First-principles data

1. Pt4Rh in I4/m: r2SCAN meta-GGA smallest platinum–platinum separation d_min 2.76 angstrom, Rh–Pt nearest-neighbor distance 2.77 angstrom
2. CsLiCeSe3 in P21/m: r2SCAN+rVV10 absolute value of eQV_zz/h at the lithium nucleus 0.040 MHz, highest NQR transition frequency for Li 0.023 MHz, principal EFG component V_zz at the Ce site 7.84 ×10²¹ V/m², η of the EFG at Ce 0.21
3. GaCdBrCl4 in C2/m: r2SCAN+rVV10 m*_DOS (electrons) 0.56 m_0, N_C (300 K) 1e+19 per cm³, gap to the next-higher conduction band 0.62 eV, hole effective mass m_h* 2.1 m_0, density-of-states mass m_d* for holes 4.5 m_0, N_v at 300 K 2.4e+20 per cm³
4. Bi2PrO4I in P4/mmm: r2SCAN meta-GGA electron occupation of the 5d subshell per praseodymium atom 1.1, occupied Pr 5d band center relative to the valence band maximum -3.00 eV, electron occupation of the 6s subshell per bismuth atom 1.8, occupied Bi 6s band center relative to the valence band maximum -8.69 eV, electron occupation of the 6p subshell per bismuth atom 1.5, occupied Bi 6p band center relative to the valence band maximum -3.55 eV
5. PdNi3Ti2HfAs4 in Pm: r2SCAN meta-GGA average Bader volume of Hf 13.2 Å^3, average Bader volume of Ti 10.4 Å^3, average Bader volume of Ni 12.9 Å^3, average Bader volume of Pd 17.4 Å^3, average Bader volume of As 20.1 Å^3
6. La11Pd4Ge6 in C2/m: r2SCAN meta-GGA DOS(E_F) 0.54 per eV per atom
7. EuAgRb2F6 in P-1: r2SCAN meta-GGA Eu–F nearest-neighbor distance 2.23 angstrom, Ag–F nearest-neighbor distance 2.40 angstrom, Rb–F nearest-neighbor distance 2.81 angstrom
8. AlGa4Zn3Y2 in P-4m2: r2SCAN meta-GGA formation energy -0.49 eV per atom
9. WYN3 in Pm: r2SCAN meta-GGA mean atomic volume 15.2 A^3/atom
10. TlPmSe2O6 in C2/c: r2SCAN meta-GGA (remark: 4f levels left out) hull distance 7 meV atom⁻¹, density 5.93 g cm⁻³, heat of formation with spin-orbit effects included -1.660 eV per atom
11. Al2RaSe4 in I422: r2SCAN+rVV10 conduction-band effective mass parallel to the ab plane 0.32 m_0, conduction-band effective mass along c 0.30 m_0
12. Ga2CuRh4Y in P4/mmm: r2SCAN meta-GGA imaginary dielectric function ε_2 (interband only) at 0.5 eV 33, imaginary dielectric function ε_2 (interband only) at 0.75 eV 28, imaginary dielectric function ε_2 (interband only) at 1 eV 23, imaginary dielectric function ε_2 (interband only) at 1.25 eV 23, imaginary dielectric function ε_2 (interband only) at 1.5 eV 23, imaginary dielectric function ε_2 (interband only) at 2 eV 22
13. Na3MnSb2Se6 in C2/m: r2SCAN meta-GGA mean atomic volume 24.4 A^3/atom
14. Li7N2Cl in R-3m: r2SCAN meta-GGA ab-plane hole mass 1.1 m_0
15. laurionite-type SrOHI: r2SCAN with spin–orbit coupling spin splitting of the valence band 0.00 meV, coefficient α of the SOC-induced valence-band spin splitting 0.00 eV Å, magnitude of the conduction-band spin splitting 0.00 meV, k-linear conduction-band spin-splitting coefficient 0.00 eV Å
16. FeV2Ti in Immm: r2SCAN meta-GGA magnetic moment per atom 0.00 μB per atom